Calculated properties

Compound & Symmetry & System & Theory & Remark & Result \\
\hline
the reaction RhCp(CO)2* + O* → Rh(CO)2* + cyclo[CH(O)CHCHCHCH]* on Rh(211) & - & - & harmonic transition-state theory on r2SCAN+rVV10//rev-vdW-DF2 & the same calculation in rev-vdW-DF2 missed its lab check on barriers; the barrier may be far too high, as the path may not begin at the reactant's lowest pose; the slab's lower magnetic state isn't used & log10 of the backward rate constant in s⁻¹ (300 °C, per site at unit coverages) 3.3 \\
amorphous In-Ga mixed oxide with a molar In-to-Ga ratio of 1:5 & - & O atom (bonded to 3 Ga; 3.19 Å from the defect) at interstitial H (charge +1; as a hydroxyl; nearest metals Ga at 2.3 Å, Ga at 2.5 Å, Ga at 2.6 Å, Ga at 2.7 Å and Ga at 2.9 Å) & r2SCAN & not checked against measurements; a learned potential made the glass; without the cell's charged background, about 0.2 eV higher per unit of positive charge; with the core hole its sign may differ & initial-state O 1s binding-energy shift (relative to its element's mean in the defect-free film) -0.12 eV; initial-state O 1s binding-energy shift (relative to the same atom without the defect) 0.12 eV \\
the reaction chd* → cyclo[CH2CHCHCHCHCH]* + H* on Ir(111) precovered with 1.9 (Cp) per nm² & - & 1.61 nm² cell, chd: 1,3-cyclohexadiene & harmonic transition-state theory on RPBE//rev-vdW-DF2 & the layer has a lower arrangement that the search missed; may be too fast, as any rise to the separated fragments isn't counted & log10 of the forward rate constant in s⁻¹ (200 °C) 5.7; log10 of the forward rate constant in s⁻¹ (300 °C) 7.0; log10 of the forward rate constant in s⁻¹ (400 °C) 7.9 \\
bare TiN(100) & - & band of the Ti-Cl stretch of Cl bonded to Ti (one mode per cell) at the reacting site after the step HfCl4 → HfCl3* + Cl*, 1.2 nm² cell & rev-vdW-DF2 & such values missed their lab check in r2SCAN+rVV10; the product may have lower forms; less sure, as it couples to atoms that were held & harmonic wavenumber 307 cm-1 \\
metathesis reaction NbHCl₄ + SiH₄ → NbH₂Cl₃ + SiH₃Cl in the gas phase & - & - & PBE0-D3(BJ)//ωB97X-D3(BJ) & not checked against measurements & activation enthalpy at 298 K (from separated reactants, singlet path) 74.8 kJ/mol \\
a single Bi adatom on Os(0001) & - & - & transition-state theory on r2SCAN+rVV10 & this method missed its lab check on barriers & rate per path of hopping in the easiest direction (25 °C) 2e+09 s⁻¹; rate per path of hopping in the easiest direction (100 °C) 7.1e+09 s⁻¹; rate per path of hopping in the easiest direction (250 °C) 3.1e+10 s⁻¹ \\
Cl_O defect in amorphous InGaZnO₄ & - & O site, original bond lengths 1.83 Å (Ga) and 2.11, 2.18, 2.27 Å (In) & DD-PBE0 & a learned potential made the glass; not checked against measurements; one site in one model; a lower form of another sort isn't counted & Fermi level, counted upwards from the conduction band minimum, at which the ion takes two electrons and parts into a neutral O vacancy and a distant ion (charge +1) -0.79 eV \\
monoclinic ZrO2 & P21/c & Cl on O's site next to F on O's site, charge 0, on the O site with 3 Zr at 2.05 to 2.16 Å, atom: F with 3 Zr at 2.16 to 2.32 Å, 5 O at 2.51 to 2.74 Å and 1 Cl at 2.59 Å, part of the defect & PBEsol ΔSCF on r2SCAN geometries & such values missed their lab check, which had only other elements & core-level F 1s binding-energy shift (relative to F on O's site at charge +1) -0.49 eV \\
columbium (Nb) & - & vacancy–tantalum complex (VNb–TaNb), in the lowest-lying minimum on its diffusion path & r2SCAN & the same calculation in PBEsol missed its lab check & relaxation volume -7.7 Å³ \\
SiH2(NEt2)2 adsorbed on fluorinated bixbyite Y2O3(111), with 3.1 bridging F per nm² & - & molecular adsorbate, areal density 0.52 nm⁻² & ωB97M-V//r2SCAN+rVV10 & not checked against measurements & adsorption energy (negative if bound) -2.11 eV \\
CH₃OH* on tmm-precovered Ru(0001) (2.9 tmm/nm²) & - & 1.02 nm² cell, tmm: trimethylenemethane & r2SCAN+rVV10//rev-vdW-DF2 & the same calculation in rev-vdW-DF2 missed its lab check on clean surfaces & adsorption energy (negative if bound) -0.31 eV \\
the gas-phase abstraction Rh(MeCp)(chd) + CH3 → Rh(cyclo[C(CH2)CHCHCHCH])(chd) + CH4 & - & chd: 1,3-cyclohexadiene & r2SCAN-D4//ωB97X-D3(BJ) & the same calculation in ωB97M-V missed its lab check on activation energies & activation enthalpy at 298 K (from separated reactants, doublet path) 27.1 kJ/mol \\
LaAlO₃ in non-crystalline form & - & one He atom, static geometry at the minimum-energy site of one simulation cell, centre 2.49 Å from the closest atom of the guest-free glass, closest contact He···O = 2.57 Å & r2SCAN+rVV10 & a learned potential made the glass; a lower site may be missing & harmonic wavenumber of the guest with the glass held still (highest mode) 340 cm-1; harmonic wavenumber of the guest with the glass held still (2nd highest mode) 300 cm-1; harmonic wavenumber of the guest with the glass held still (3rd highest mode) 230 cm-1 \\
C segregant at the coincidence interface between Ir(111) and β-Si₃N₄(0001) & - & one impurity atom per 1.60 nm², near-coincidence match of 25:3 surface cells, in-plane rotation 30°, misfit accommodated by straining Si₃N₄ 3.2% and 3.2% & RPBE & the same calculation in r2SCAN missed its lab check; an idealized interface, with no sites tried inside the Si3N4; may include a gain of the host's own; the fracture surfaces are metastable & Rice-Wang change in the work of separation per solute atom (negative if embrittling) (solute on the Ir fracture surface) 0.73 eV \\
initially bare MgO(100), after adsorbing 8.5 HCl per nm² & - & 1.41 nm² cell & rev-vdW-DF2//r2SCAN+rVV10 & a rebuilt layer, which a real surface needn't reach & shift of the vacuum level from the unmodified surface (against the potential deep in the slab) 1.75 eV \\
Zn₃MgSe₄ & P4̄3m & aluminum at an interstitial site (Alᵢ), alloy with an ordered atomic arrangement & r2SCAN with HSE06 band edges & a lower state may be missing; the guest may have taken a host atom's site; such peaks were too low in GaN & emission peak if radiative (electron capture at charge +2) 0.79 eV \\
cubic Dy2O3 & - & Ru on Dy's site, on the 8a site with 6 O neighbours at a mean 2.28 Å, with the pure elements as reservoirs & HSE06 & a hybrid suits this metal reservoir poorly; the guest's 4f shell is frozen; not checked against measurements & formation energy with Fermi level at valence band top (charge -3) 21.96 eV \\
c-diindium trioxide & - & fluorine–zinc complex (Fᵢ–Zn(In)), ground-state configuration in each charge state & DD-r2SCAN & the supercell may bias an open shell's anisotropy; not checked against measurements & slope of the formation energy with tensile biaxial strain in the (001) plane (charge -1, Fermi level at the valence band top, minimum over orientations) -63 meV/%; slope of the formation energy with tensile biaxial strain in the (001) plane (charge -1, Fermi level at the valence band top, maximum over orientations) -24 meV/%; slope of the formation energy with tensile strain under uniaxial stress along [110] (charge -1, Fermi level at the valence band top, minimum over orientations) -73 meV/%; slope of the formation energy with tensile strain under uniaxial stress along [110] (charge -1, Fermi level at the valence band top, maximum over orientations) 29 meV/% \\
antipolar orthorhombic (Pbca) HfO2 with N on 3.12% of the anion sites and F on 3.12% of the anion sites & - & stress-free, Hf32O60N2F2 cell & r2SCAN+rVV10 & not checked against measurements & energy relative to the polar Pca21 phase -18.0 meV per formula unit \\
Al₃InAs₄ & P4̄3m & molybdenum substitutional on aluminum (MoAl), alloy with an ordered atomic arrangement & HSE06 & less sure for a partly filled d or f shell & transition level above valence band (+1/0) 0.90 eV; transition level below conduction band (+1/0) 1.25 eV \\
rutile germanium(IV) oxide & - & hydrogen at an interstitial site (Hᵢ), BTE-RTA, T = 300 K, q = +1, n_def = 1e20 cm⁻³, carrier-phonon scattering not included & HSE06 (partly with r2SCAN force constants) + T-matrix and Boltzmann transport & the same calculation in r2SCAN missed its lab check on dopants that give free carriers; the defect's scattering is probably a little low & phonon frequency (below which 50% of the heat is carried) 3.9 THz; phonon mean free path (below which 50% of the heat is carried) 71 nm \\
(Mg, Si)-codoped w-Al₀.₆₇Sc₀.₃₃N with Mg on 2.08% and Si on 2.08% of cation sites & - & fully relaxed, single Al₃₀Sc₁₆SiMgN₄₈ SQS, single domain & LDA & not checked against measurements & elastic constant C11 308 GPa; elastic constant C12 157 GPa; elastic constant C13 140 GPa; elastic constant C33 186 GPa; elastic constant C44 100 GPa \\
elemental tantalum (Ta) & Im3̄m & randomly distributed Sn_Ta substitutional defects, concentration of 6.0 per 100 host sites, no thermal vibrations, isotropic average & PBEsol + Kubo-Greenwood & - & residual resistivity 40.6 μΩ cm; residual resistivity per defect concentration 6.8 μΩ cm per % of sites \\
tetragonal strontium titanium trioxide & I4/mcm & platinum substitutional on titanium (PtTi), charge -1, spin 1/2, about C1 symmetry, nucleus: O with 1 Ti at 1.92 Å, 1 Pt at 2.00 Å and 4 Sr at 2.62 to 2.90 Å, 2.0 Å from the atom with the most spin & r2SCAN on HSE06 geometries & some of the distortion may be the host's own; in a test radical the isotropic part was over 25% off the all-electron value & isotropic ¹⁷O hyperfine coupling a -12.3 MHz; axial ¹⁷O hyperfine coupling b (A∥ = a + 2b) -1.65 MHz \\